First-principles data

product complex of the gas-phase protolysis WH2Cp2 + N2H4 → WH2(NH2NH)Cp + CpH, singlet by ωB97X-D3(BJ) → entropy with respect to the infinitely separated reactants (298 K, 1 bar) -179.5 J/(mol K), net Hirshfeld charge on the first reactant moiety -0.05 e
metal-ferroelectric-metal stack of (111)-oriented Pca2_1 ZrO₂ and Rh(111) electrodes at zero bias, 6 cation planes thick, fcc Rh strained to fit the film, abrupt single-domain model, polarization counted from cubic fluorite, planes counted from the interface that the polarization points away from by r2SCAN+rVV10 (remark: not checked against measurements) → out-of-plane polar displacement of cations relative to anions in cation layer 1 0.15 Å, out-of-plane polar displacement of cations relative to anions in cation layer 2 0.19 Å, out-of-plane polar displacement of cations relative to anions in cation layer 3 0.18 Å, out-of-plane polar displacement of cations relative to anions in cation layer 4 0.18 Å, out-of-plane polar displacement of cations relative to anions in cation layer 5 0.17 Å, out-of-plane polar displacement of cations relative to anions in cation layer 6 0.23 Å
the first intermediate in the aqueous cleavage of the Si-O bond of Si(OSi(OH)3)(OH)2-OSi(OH)3 (a cluster model of SiO2) by HF2⁻, 3 further explicit waters, etchant at 1 mol/L, associative path; at this point: adduct by ωB97M-V/SMD//B3LYP-D4 → Si(central)–O(leaving) Wiberg index 0.55, partial charge on the central Si from IAO population analysis 1.92 e, IAO partial charge of the leaving oxygen atom -1.05 e, Wiberg bond order of the new Si–F bond 0.48
freestanding MoS₂ monolayer with adsorbed SiH₄, coverage 0.72 per nm², intact by r2SCAN+rVV10 → net Bader charge of the adsorbate 0.00 e, vacuum-level change caused by the adsorbate 0.00 eV